Simulation summary

otherwise H-covered Si(001)-2×1, band of the wag of BH2 bonded to Ge and Si (one mode per cell) at the reacting site after the step B2H6(g) → BH3* + BH3(g) (at the two atoms of one dimer (bare Si and bare Ge)), 2.4 nm² cell by rev-vdW-DF2 (remark: not checked against measurements; the product may have lower forms) => out-of-plane IR intensity per cell 0.1 km/mol